Computed values

(11-20) corundum-type V2O3 surface (R-3c, no. 167), 9.5 Å slab
functional: hybrid DFT (HSE06)
net moment: 0.80 μB per atom